- YCuP2 (I-4m2): DFT (PBEsol) formation energy -0.88 eV/atom
- BeOsGe (I4mm): DFT-LDA formation energy -0.21 eV/atom
- SrPdGa (P-6m2): HSE06 hybrid DFT (remark: doubtful: it includes the strain energy of another functional's geometry) formation energy -0.70 eV/atom
- SnNb3C2Ge2 (Pmm2): HSE06 hybrid DFT formation energy 0.42 eV/atom
- Ca4N2HI (R-3m): PBEsol+D3 formation energy -1.41 eV/atom
- Al4GaNPAs3 (Cm): HSE06 hybrid DFT formation energy -0.57 eV/atom
- RbTlI2 (R3m): r²SCAN+SOC formation energy -1.29 eV/atom
- TiNbCSi (Pmm2): r2SCAN meta-GGA formation energy -0.34 eV/atom
- MAX-phase Nb2GaC: HSE06 hybrid DFT (remark: doubtful: it includes the strain energy of another functional's geometry) formation energy -0.68 eV/atom
- CoNi8 (I4/mmm): vdW-DF2 formation energy 0.00 eV/atom
- ScGe (Pnma): SevenNet-l3i5 (machine-learned potential) formation energy -0.81 eV/atom
- La2YInN (P4/mmm): DFT (PBEsol) formation energy -0.98 eV/atom
- Ba4Si3GeO12 (P1): MACE-MPA-0 (machine-learned potential) formation energy -2.95 eV/atom
- Y2Co3Al (R-3m): TPSS (remark: doubtful: it includes the strain energy of another functional's geometry) formation energy -0.26 eV/atom
- CsBrF2 (R-3m): r²SCAN-L formation energy -1.88 eV/atom
- Sc3Au2Cu (P4/mmm): DFT (PBEsol) formation energy -0.64 eV/atom
- MgPdZn (Amm2): r2SCAN meta-GGA formation energy -0.50 eV/atom
- Hf4Nb4MgIn (Cmmm): DFT (PBEsol) formation energy -0.06 eV/atom
- MnIrPtAu (Pmmm): r2SCAN meta-GGA (remark: not the ground state) formation energy -0.16 eV/atom
- Al8NP7 (P-4m2): optB88-vdW (remark: doubtful: it includes the strain energy of another functional's geometry) formation energy -0.79 eV/atom
- In2GaAl2As5 (I-4m2): DFT-LDA (remark: doubtful: it includes the strain energy of another functional's geometry) formation energy -0.31 eV/atom
- MoRu2Si (P4/mmm): r2SCAN meta-GGA formation energy -0.38 eV/atom
- Y3NiGa3Si2 (P-62m): r2SCAN meta-GGA formation energy -0.74 eV/atom
- Rb6Au2IBr3 (C2): r²SCAN+D4 (remark: doubtful: it includes the strain energy of another functional's geometry) formation energy -1.43 eV/atom
- K4Cu4Se3S (Imm2): PET-MAD-S 1.6 (machine-learned potential) formation energy -0.84 eV/atom
- Ti3WCN (Imm2): SOGGA (remark: doubtful: it includes the strain energy of another functional's geometry) formation energy -0.87 eV/atom
- Cs3Rb5Te4 (Pm): SCAN (remark: doubtful: it includes the strain energy of another functional's geometry) formation energy -1.16 eV/atom
- CaSc2ZrO6 (R-3): MACE-MPA-0 (machine-learned potential) formation energy -3.47 eV/atom
- Co5PtCu6 (P-62m): MACE-MPA-0 (machine-learned potential) formation energy 0.09 eV/atom
- Ca4RuN4 (P-1): AM05 (remark: doubtful: it includes the strain energy of another functional's geometry) formation energy -0.87 eV/atom
- CuAl2Ga3O8 (R3m): DFT (PBEsol) formation energy -2.08 eV/atom
- CSi5 (C2/m): MACE-MPA-0 (machine-learned potential) (remark: doubtful: it relaxed to a cell whose proportions differ from the given one's by over 8%) formation energy 0.16 eV/atom